{"formula": "the aqueous cleavage of the Ge-Cl bond of Ge(OH)3-Cl by F⁻", "case": "3 further explicit waters, etchant at 1 mol/L, associative path", "xc": "DLPNO-CCSD(T)/CBS//B3LYP-D4 plus ωB97M-V/SMD solvation", "remark": "this method missed its lab check", "ΔGRC relative to isolated reactants (T = 25 °C) [kJ mol⁻¹]": 14.0, "Gibbs free energy of the first transition state (Ge-F bond formation) relative to the separated reactants at 25 °C [kJ mol⁻¹]": 28.7, "relative Gibbs energy of the intermediate adduct (25 °C, separated reactants taken as zero) [kJ mol⁻¹]": -7.9, "Gibbs free energy change ΔG on going from the separated reactants to the second TS (Ge–Cl scission) at 25 °C [kJ mol⁻¹]": -2.3, "ΔG of the product complex vs. separated reactants (25 °C) [kJ mol⁻¹]": -19.9}
{"formula": "the aqueous cleavage of the Si-Si bond of Si(OH)3-SiH3 (a cluster model of silicon) by NH2O⁻", "case": "3 further explicit waters, etchant at 1 mol/L, associative path", "xc": "LC-ωPBE-D3(BJ)/SMD//B3LYP-D4", "remark": "this method missed its lab check", "ΔGRC relative to isolated reactants (T = 25 °C) [kJ mol⁻¹]": -28.9, "Gibbs free energy of the first transition state (Si-O bond formation) relative to the separated reactants at 25 °C [kJ mol⁻¹]": 13.1, "G_rel of the 1st intermediate (adduct, T = 25 °C, referenced to separated reactants) [kJ mol⁻¹]": 2.4, "ΔG(TS2, Si–Si cleavage) vs. separated reactants at 25 °C [kJ mol⁻¹]": 27.8, "relative Gibbs energy ΔG of INT2 (bond cleaved, incoming group bound to the central atom, 25 °C, separated reactants as zero) [kJ mol⁻¹]": 2.9, "free energy of the H-transfer transition state TS3 relative to the isolated reactants at 25 °C [kJ mol⁻¹]": -1.1}
{"formula": "hydrolytic cleavage of the Si-C bond in aqueous SiF3-CH3 (a cluster representing a low-k OSG dielectric)", "case": "microsolvated by 2 additional waters, in pure water, associative channel", "xc": "LC-ωPBE-D3(BJ)/SMD//B3LYP-D4", "remark": "this method missed its lab check", "ΔGRC relative to isolated reactants (T = 25 °C) [kJ mol⁻¹]": 28.0, "Gibbs free energy of the first transition state (Si-O bond formation) relative to the separated reactants at 25 °C [kJ mol⁻¹]": 35.6, "G_rel of the 1st intermediate (adduct, T = 25 °C, referenced to separated reactants) [kJ mol⁻¹]": 26.1, "ΔG‡(TS2, H transfer) measured from the separated reactants at 25 °C [kJ mol⁻¹]": 49.4, "ΔG(IM2) relative to isolated reactants (adduct, T = 25 °C) [kJ mol⁻¹]": 45.0, "Gibbs energy of the third transition state relative to the separated reactants (Si-C breaks and 2 H transfers, 25 °C) [kJ/mol]": 155.0}
{"formula": "Ge-H bond oxidation by aqueous HO2⁻ (SiGe cluster model GeH(SiH3)F-H)", "case": "with 3 extra water molecules treated explicitly, 1 mol L⁻¹ etchant, oxidation via a multistep mechanism", "xc": "LC-ωPBE-D3(BJ)/SMD//B3LYP-D4", "remark": "this method missed its lab check", "ΔGRC relative to isolated reactants (T = 25 °C) [kJ mol⁻¹]": 18.3, "relative Gibbs energy of the intermediate adduct (25 °C, separated reactants taken as zero) [kJ mol⁻¹]": -15.9, "TS2 free energy relative to the sum of the isolated reactants (H-O forms as Ge-H and O-O break with H transfer, T = 25 °C) [kJ mol⁻¹]": 130.3, "ΔG of the product complex vs. separated reactants (25 °C) [kJ mol⁻¹]": -386.9}
{"formula": "H3O⁺-mediated Si–N hydrolysis in the SiN_x cluster model SiF3-NH2 in aqueous acid", "case": "associative pathway, 3 additional explicit waters, etchant concentration 1 mol/L", "xc": "ωB97M-V/C-PCM//B3LYP-D4", "remark": "this method missed its lab check; probably too high, as the hydronium must stay beside the bond", "ΔGRC relative to isolated reactants (T = 25 °C) [kJ mol⁻¹]": 41.0, "relative Gibbs energy of TS1 (Si-O bond forming and H transfer, 25 °C, separated reactants taken as zero) [kJ mol⁻¹]": 72.1, "G_rel of the 1st intermediate (adduct, T = 25 °C, referenced to separated reactants) [kJ mol⁻¹]": 46.5, "ΔG(IM2) relative to isolated reactants (adduct, T = 25 °C) [kJ mol⁻¹]": -15.1, "ΔG(INT3, adduct) vs. separated reactants at 25 °C [kJ mol⁻¹]": -21.1, "Gibbs energy of the fourth transition state relative to the separated reactants (Si-N breaks and 3 H transfers, 25 °C) [kJ/mol]": 23.9}
{"formula": "aqueous oxidation of the Si-H bond of Si(SiH3)(PH2)(OH)-H (a cluster model of silicon with phosphorus) by peracetic acid", "case": "with 3 extra water molecules treated explicitly, 1 mol L⁻¹ etchant, oxidation via a multistep mechanism", "xc": "ωB97M-V/C-PCM//B3LYP-D4", "remark": "this method missed its lab check", "ΔGRC relative to isolated reactants (T = 25 °C) [kJ mol⁻¹]": 25.3, "first transition-state Gibbs energy referenced to infinitely separated reactants (silicon–oxygen bond formation and 2 hydrogen transfers, 25 °C) [kJ mol⁻¹]": 87.3, "relative Gibbs energy of the intermediate adduct (25 °C, separated reactants taken as zero) [kJ mol⁻¹]": 77.8, "TS2 free energy relative to the sum of the isolated reactants (H-O forms as Si-H and O-O break with H transfer, T = 25 °C) [kJ mol⁻¹]": 124.0, "ΔG of the product complex vs. separated reactants (25 °C) [kJ mol⁻¹]": -422.8}
{"formula": "rupture of the Si–N linkage of Si(NHSiH3)3–NH2 (a molecular model of silicon nitride) by H3PO4 and H3O⁺ acting together in water", "case": "microsolvated by 3 additional H2O, c(preassociated etchant) = 1 mol/L, associative path", "xc": "LC-ωPBE-D3(BJ)/SMD//B3LYP-D4", "remark": "this method missed its lab check", "ΔGRC relative to isolated reactants (T = 25 °C) [kJ mol⁻¹]": -20.4, "G_rel of the 1st intermediate (adduct, T = 25 °C, referenced to separated reactants) [kJ mol⁻¹]": -34.4, "ΔG‡(TS2, H transfer) measured from the separated reactants at 25 °C [kJ mol⁻¹]": -37.4, "ΔG(IM2) relative to isolated reactants (adduct, T = 25 °C) [kJ mol⁻¹]": -61.4, "ΔG(separated reactants → Si-N cleavage TS3) at 25 °C [kJ mol⁻¹]": -42.1, "ΔG of the product complex vs. separated reactants (25 °C) [kJ mol⁻¹]": -99.9}
{"formula": "the aqueous cleavage of the Si-Cl bond of SiCl3-Cl by F⁻", "case": "3 further explicit waters, etchant at 1 mol/L, associative path", "xc": "DLPNO-CCSD(T)/CBS//B3LYP-D4 plus ωB97M-V/SMD solvation", "remark": "this method missed its lab check", "ΔGRC relative to isolated reactants (T = 25 °C) [kJ mol⁻¹]": 40.7, "relative Gibbs energy of the intermediate adduct (25 °C, separated reactants taken as zero) [kJ mol⁻¹]": -32.8, "Gibbs free energy change ΔG on going from the separated reactants to the second TS (Si–Cl scission) at 25 °C [kJ mol⁻¹]": -18.3, "ΔG of the product complex vs. separated reactants (25 °C) [kJ mol⁻¹]": -62.6}
{"formula": "the aqueous cleavage of the Si-N bond of Si(NH2)3-N(CH3)2 (a cluster model of SiCN) by acid hydrolysis with H3O⁺", "case": "3 further explicit waters, etchant at 1 mol/L, associative path", "xc": "ωB97M-V/SMD//B3LYP-D4", "remark": "this method missed its lab check", "ΔGRC relative to isolated reactants (T = 25 °C) [kJ mol⁻¹]": -43.9, "Gibbs free energy of the first transition state (Si-O bond formation) relative to the separated reactants at 25 °C [kJ mol⁻¹]": -16.5, "G_rel of the 1st intermediate (adduct, T = 25 °C, referenced to separated reactants) [kJ mol⁻¹]": -24.2, "Gibbs free energy of TS2 (3 H transfers) relative to the separated reactants at 25 °C [kJ mol⁻¹]": -9.2, "ΔG(IM2) relative to isolated reactants (adduct, T = 25 °C) [kJ mol⁻¹]": -96.1, "ΔG‡ for Si-N cleavage with H transfer via TS3 measured from the separated reactants at 25 °C [kJ mol⁻¹]": -59.0}
{"formula": "hydrolytic cleavage of the silicon–oxygen bond of the SiO2 model compound Si(OSiH3)2F-OSiH3 facilitated by aqueous HF", "case": "associative pathway, 3 additional explicit waters, etchant concentration 1 mol/L", "xc": "PBE0-D3(BJ)/SMD//B3LYP-D4", "remark": "this method missed its lab check", "ΔGRC relative to isolated reactants (T = 25 °C) [kJ mol⁻¹]": 30.2, "Gibbs free energy of the first transition state (Si-O bond formation) relative to the separated reactants at 25 °C [kJ mol⁻¹]": 62.6, "relative Gibbs energy of the intermediate adduct (25 °C, separated reactants taken as zero) [kJ mol⁻¹]": 52.3, "ΔG(TS2, Si–O cleavage + 3 H transfers) vs. separated reactants at 25 °C [kJ mol⁻¹]": 70.0, "ΔG of the product complex vs. separated reactants (25 °C) [kJ mol⁻¹]": 36.3}
{"formula": "reaction of the SiGe model cluster GeH2(SiH3)-SiH3 with OH⁻ and N(CH3)4⁺ in water that breaks the Ge–Si bond", "case": "explicit solvation by 3 extra waters, 1 molar etchant in preassociated form, direct channel, not via an adduct", "xc": "PBE0-D3(BJ)/SMD//B3LYP-D4", "remark": "this method missed its lab check", "ΔGRC relative to isolated reactants (T = 25 °C) [kJ mol⁻¹]": 23.9, "Gibbs energy with respect to the infinitely separated reactants of the intermediate with the bond cleaved and a new group attached to the centre at 25 °C [kJ mol⁻¹]": 103.6, "ΔG‡(TS2, H transfer) measured from the separated reactants at 25 °C [kJ mol⁻¹]": 111.6, "ΔG of the product complex vs. separated reactants (25 °C) [kJ mol⁻¹]": 30.2}
{"formula": "aqueous oxidation of the Si-Si bond of SiF-Si at a corner of a ten-atom cage cut from silicon and capped with H, as on a (111) face (a cluster model of silicon) by peracetic acid", "case": "with 3 extra water molecules treated explicitly, 1 mol L⁻¹ etchant, oxidation via a multistep mechanism", "xc": "PBE0-D3(BJ)/SMD//B3LYP-D4", "remark": "this method missed its lab check", "ΔGRC relative to isolated reactants (T = 25 °C) [kJ mol⁻¹]": 22.5, "relative Gibbs energy of the intermediate adduct (25 °C, separated reactants taken as zero) [kJ mol⁻¹]": 70.5, "Gibbs free energy of TS2 (Si–O formation, Si–Si and O–O cleavage, H transfer) relative to the separated reactants at 25 °C [kJ mol⁻¹]": 74.7, "ΔG of the product complex vs. separated reactants (25 °C) [kJ mol⁻¹]": -453.8}